formula & symmetry & theory & result \\
\hline
cubic indium(III) nitride & - & PBEsol & highest zone-centre vibration of the computed cell 560.5 cm⁻¹ \\
spinel zinc indate & #227 & r2SCAN & highest zone-centre vibration of the computed cell 596.4 cm⁻¹ \\
AgAuCu2Cs4 & #25 & r2SCAN & highest zone-centre vibration of the computed cell 213.2 cm⁻¹ \\
Al4S4TeSe & Imm2 & r2SCAN+D4 & highest zone-centre vibration of the computed cell 498.6 cm⁻¹; energy of mixing from Al2S2Se and Al2S2Te in the I41md structure 1.498 meV/atom \\
Co2SbAsS2 & #4 & HSE06 & highest zone-centre vibration of the computed cell 406.6 cm⁻¹; energy of mixing from CoAsS and CoSbS in the Pca21 structure 23.53 meV/atom \\
Al3BP4 & #186 & PBEsol & highest zone-centre vibration of the computed cell 653.8 cm⁻¹; energy of mixing from BP and AlP in the P63mc structure 124.6 meV/atom \\
La4Ti4SiGeO18 & Cm & PBEsol & highest zone-centre vibration of the computed cell 1008 cm⁻¹ \\
AuCa2Sb & #139 & SOGGA & highest zone-centre vibration of the computed cell 228.4 cm⁻¹ \\